1. Fe3O4F (space group Cmcm): HSE06 theoretical Eg 3.3 eV
2. AsPdS (space group P2₁3, no. 198): r2SCAN+DMFT at 600 K with a fixed double counting, paramagnetic energy gap from paramagnetic DMFT 0.0 eV, mass enhancement m*/m from DFT+DMFT 1.06, coefficient of the T-linear electronic heat capacity per formula unit in DMFT 3.6 mJ/(mol K²), largest unscreened (instantaneous) local moment along one axis within DMFT 0.89 μ_B, DMFT long-time local moment along one axis in the paramagnetic state, maximum over sites 0.05 μ_B
3. CN₃Ta (space group C2/m, no. 12): r2SCAN+rVV10 net magnetization 0.0 Bohr magnetons per atom
4. NO₇TiV (space group Imm2, no. 44): r2SCAN+rVV10 formation enthalpy -2.0 eV/atom
5. CdCoMn2Ti2O8 (space group Imm2): r2SCAN+U bulk modulus K 153 GPa
6. IrO₅Sr₂ (space group Pna2₁, no. 33): r2SCAN spin-spiral stabilization energy relative to the most stable collinear configuration 1.6 meV per magnetic atom, magnitude of the spin-spiral wave vector q 229 ° per nm, spin-spiral wavelength λ 16 Å, spin-spiral turn angle between the closest neighbors that turn, measured from collinear alignment 62 deg
7. In₃ScSe₆ (space group R3m, no. 160): r2SCAN+rVV10 theoretical Eg 0.7 eV
8. CoIr₂₄Mn₃ (space group R3̄m, no. 166): r2SCAN formation enthalpy -0.1 eV/atom
9. Mg3Mo2H18 (space group P-3): r2SCANh H₂ removal energy averaged over the entire H₂ content 0.34 eV per molecule, theoretical gravimetric H₂ release capacity 6.41 %
10. InMg₂ (space group Cmmm, no. 65): r2SCAN D_calc 4.04 g/cm3, cohesive energy Ec 2.06 eV/atom, total DOS at the Fermi energy 0.366 per eV per atom
11. CaFeIn (space group I4/mmm, no. 139): r2SCAN formation enthalpy -0.3 eV/atom
12. tetragonal B₂Mo₂Ni, (201) face, non-spin-polarized: r2SCAN specific surface energy 2.9 J m⁻²
13. Fe₄SiTh (space group P3m1, no. 156): r2SCAN formation enthalpy -0.1 eV/atom
14. GeMoO₅ (space group Cc, no. 9): r2SCAN+rVV10 net magnetization 0.0 Bohr magnetons per atom
15. Fe₅Mn₄ (space group I4/mmm, no. 139): r2SCAN net magnetization 0.3 Bohr magnetons per atom
16. NaO₈V₃ (space group P2₁/m, no. 11): r2SCAN+rVV10 theoretical Eg 1.9 eV
17. Hf₂O₅Pd (space group P2/m, no. 10): r2SCAN formation enthalpy -2.9 eV/atom
18. AlNiO₆Ta (space group P3̄1m, no. 162): r2SCAN+U volume per atom 10 A^3/atom
19. CaS₄Y₂ (space group Cmmm, no. 65), (201) face: r2SCAN+rVV10 specific surface energy 0.5 J m⁻²
20. B₄BiN₄ (space group P3̄, no. 147): vdW-DF3-opt2 formation enthalpy -1.2 eV/atom
21. Ti2CrSn4 (space group C2/m): r2SCAN volume per atom 22 A^3/atom
22. CoIr₂ (space group P6₃mc, no. 186), (101̄0) face: r2SCAN WF 5.3 eV
23. GeS₆Ti₂Zn (space group P1̄, no. 2): r2SCAN+rVV10 volume per atom 20 A^3/atom
24. B₄Sb₃Zn (space group P2, no. 3): r2SCAN+rVV10 net magnetization 0.0 Bohr magnetons per atom
25. BeS (space group P63mc): diffusion Monte Carlo on cohesion (with LDA's fixed nodes) DMC cohesive energy 4.40 eV/atom; vs measured: BeS (F-43m): cohesive energy 824 kJ/mol (heats of formation)
26. Ba2ZnSe3 (space group Pnma), no spin: r2SCAN volume per atom 30 A^3/atom
27. Mn6Co3Sn7 (space group R-3m): r2SCAN net magnetization 0.0 Bohr magnetons per atom
28. Fe9(OH)27·5H2O (space group P1): r2SCAN+U+rVV10 bulk modulus K 76 GPa
29. Mg₃MoN₄ (space group C2/m, no. 12): r2SCAN D_calc 4.67 g/cm3, formation energy ΔEcp relative to the most competing phases 162 meV/atom, cohesive energy Ec 4.58 eV/atom, total DOS at the Fermi energy 0.04 per eV per atom
30. SbAsSe4 (space group P21): r2SCAN+rVV10 volume per atom 27 A^3/atom
31. AsCuF₇Sr (space group P2₁/c, no. 14): r2SCAN+rVV10 volume per atom 15 A^3/atom
32. CrNbO₆Y (space group P4/nmm, no. 129): r2SCAN+U (remark: the magnetic order is undecided) net magnetization 0.2 Bohr magnetons per atom